Calculated properties

crystal & symmetry & method & remark & result \\
\hline
Al3 Pt2 Sr2 & C2/m & r2SCAN & - & N(EF) with SOC 0.38 per eV per atom \\
Au1 Bi6 Rh1 & R-3 & r2SCAN+rVV10 & - & EFG Vzz (Rh) -2.16 ×10²¹ V/m²; quadrupole asymmetry parameter for rhodium 0.00; EFG Vzz (Bi) -32.2 ×10²¹ V/m²; quadrupole asymmetry parameter for bismuth 0.78; Bi quadrupolar coupling magnitude 328 MHz; highest pure quadrupole resonance frequency of bismuth 51.9 MHz \\
Fr1 Lu1 Se2 & R-3m & r2SCAN+rVV10 & - & VB1–VB2 splitting 0.00 eV \\
Ag2 La3 Pd4 & C2/m & r2SCAN & - & average Bader volume of La 22.2 Å3; average Bader volume of Pd 23.8 Å3; average Bader volume of Ag 22.4 Å3 \\
Bi1 Ca1 F2 Sr1 & I4mm & r2SCAN & - & 450 nm reflectance 7 %; 550 nm reflectance 64 %; 633 nm reflectance 67 %; 650 nm reflectance 67 % \\
C3 Hf6 N2 O1 & C2/m & r2SCAN & - & unscreened plasma energy of the conduction electrons 5.16 eV; lowest unscreened intraband plasma energy over electric-field directions 4.24 eV; lowest plasmon energy 19.75 eV; plasmonic quality factor −ε1/ε2 at 633 nm 1.1; solar absorptivity of the opaque material 35 %; visible light transmission (VLT) through a 10 nm film 58 % \\
Al4 Cu1 Pt1 Sr2 & Amm2 & r2SCAN & - & C11 123 GPa; C12 43.6 GPa; C13 28.5 GPa; C22 140 GPa; C23 28.3 GPa; C33 84.3 GPa \\
Si2 Sn2 Zr5 & Cmce & r2SCAN & - & N(EF) with SOC 0.60 per eV per atom \\
P1 Ru1 Sr1 & P4/nmm & r2SCAN+rVV10 & - & ε′(633 nm) 2.2; imaginary part of the relative permittivity at 633 nm 12 \\
SrCuZn(PO4)2 & P-1 & r2SCAN+U & - & Cu quadrupolar coupling magnitude 95.7 MHz; highest pure quadrupole resonance frequency of copper 47.9 MHz; EFG Vzz (Zn) -6.37 ×10²¹ V/m²; quadrupole asymmetry parameter for zinc 0.33; Zn quadrupolar coupling magnitude 18.8 MHz; highest pure quadrupole resonance frequency of zinc 5.53 MHz \\
Mn1 O6 Te1 Tl1 & P312 & r2SCAN & - & average Bader volume of Tl 20.2 Å3; average Bader volume of Mn 6.7 Å3; average Bader volume of Te 8.8 Å3; average Bader volume of O 13.5 Å3 \\
C6H10N8O8Zn3 & P21/c & r2SCAN+rVV10 & - & ΔEf -0.62 eV atom⁻¹ \\
Ca1 Cl6 Cu2 Rb2 & C2/m & r2SCAN+rVV10 & - & first-neighbor distance r(Cu–Cl) 2.22 angstrom; first-neighbor distance r(Ca–Cl) 2.70 angstrom; first-neighbor distance r(Rb–Cl) 3.28 angstrom \\
Ac1 Cs1 S1 Se1 & R3m & r2SCAN + SOC & - & ΔSO 0.33 eV; VB spin splitting 0.00 meV; spin-splitting energy ΔE (CB) 0.00 meV \\
K3Mn2Cl9 & C2/c & r2SCAN+U+rVV10 & - & atomic volume 25.6 Å^3/atom \\
Bi1 P2 Rb1 S6 & P21 & r2SCAN+rVV10 shifted to the HSE06 gap & - & refractive index at 589 nm for light polarized at 18° to a 2.64; nb(589 nm) 2.66; index of refraction at 589 nm for light polarized 21° from the c-axis 2.70 \\
La3CO2 & Immm & r2SCAN & - & O 2p PDOS per atom integrated over occupied states 4.8; oxygen 2p band centre (filled states only, Fermi level at zero) -4.67 eV \\
Ca3 O6 Pt1 & R-3 & r2SCAN & metallic, and in good metals electrons carry most of the heat & bulk modulus divided by modulus of rigidity 2.78; speed of longitudinal sound waves 5.81 km s⁻¹; shear wave velocity 2.87 km s⁻¹; average acoustic velocity 3.22 km s⁻¹; θD 399 K; minimum lattice thermal conductivity κ_min 1.1 W/m·K \\
LiGa(BO3)(OH)·H2O & Cc & r2SCAN+rVV10 & - & B 2p PDOS per atom integrated over occupied states 1.0; mean energy of the filled boron 2p states measured from the valence band edge -3.73 eV; O 2p PDOS per atom integrated over occupied states 5.0; mean energy of the filled oxygen 2p states measured from the valence band edge -2.29 eV \\
Cr1 Ta1 V1 & Imma & r2SCAN & - & ratio of absorption cross-section to particle volume for a small sphere suspended in water at wavelengths of 400 to 700 nm 8.4 μm²/μm³; ratio of absorption cross-section to particle volume for a small sphere suspended in water at wavelengths of 700 to 1350 nm 2.5 μm²/μm³ \\
Co2 Ga3 Y1 & P6/mmm & r2SCAN & - & ωp 1.73 eV; rms electron group velocity at EF 2.24 ×10⁵ m/s; resistivity–mean free path product (ρλ) 45.3 ×10⁻¹⁶ Ω m²; plasma frequency along the direction where it is lowest 1.52 eV; maximum Drude plasma frequency 1.83 eV; ρ0λ along the best axis 41.9 ×10⁻¹⁶ Ω m² \\
Li1 N2 O6 Rb1 & C2/c & r2SCAN + SOC & - & VB spin splitting 0.00 meV; k-linear spin-splitting coefficient of the valence band 0.00 eV Å; spin-splitting energy ΔE (CB) 0.00 meV; spin-splitting strength α in the conduction band 0.00 eV Å \\
Cl6 Na2 V1 & P21/c & r2SCAN+U & - & electron effective mass at 5° from the a axis 7.0 m₀; electron effective mass along the b axis 8.3 m₀; electron effective mass at 5° from the normal to the ab plane 9.3 m₀ \\
Ta3Ru2Rh & P4/mmm & r2SCAN & - & C11 402 GPa; C12 185 GPa; C13 191 GPa; C33 403 GPa; C44 77.7 GPa; C66 66.1 GPa \\
Mg2 P2 Pd3 & C2/m & r2SCAN & - & absorptive part of the interband relative permittivity at 0.5 eV 42; absorptive part of the interband relative permittivity at 0.75 eV 40; absorptive part of the interband relative permittivity at 1 eV 30; absorptive part of the interband relative permittivity at 1.25 eV 20; absorptive part of the interband relative permittivity at 1.5 eV 18; absorptive part of the interband relative permittivity at 2 eV 14 \\
Ni4PdAl5 & P4/mmm & r2SCAN & - & ε′(633 nm) -0.15; imaginary part of the relative permittivity at 633 nm 5.6 \\
ordered CsI0.75Br0.25 & Cmmm & r2SCAN+rVV10 & - & VB1–VB2 splitting 0.00 eV \\
Au1 Ga4 La2 Pt3 & P-4m2 & r2SCAN & - & average Bader volume of La 21.5 Å3; average Bader volume of Pt 25.1 Å3; average Bader volume of Au 23.0 Å3; average Bader volume of Ga 14.4 Å3 \\
Ca8 Ga2 Si1 & C2/m & r2SCAN & - & Fermi-level DOS projected onto Ca 3d orbitals (per eV per Ca atom) 0.34; Fermi-level DOS projected onto Ga 4s orbitals (per eV per Ga atom) 0.018; Fermi-level DOS projected onto Ga 4p orbitals (per eV per Ga atom) 0.17; Fermi-level DOS projected onto Si 3p orbitals (per eV per Si atom) 0.15 \\
Ca1 Mg5 & Cmmm & r2SCAN & - & atomic volume 25.4 Å^3/atom \\
C3 Cr2 Yb2 & C2/m & r2SCAN & - & C44 31.7 GPa; C55 74.3 GPa; C66 82.5 GPa; C15 -18.7 GPa; C25 21.0 GPa; C35 19.3 GPa \\
O7 P2 V2 & C2/m & r2SCAN+U & - & electron effective mass 0.62 m₀ \\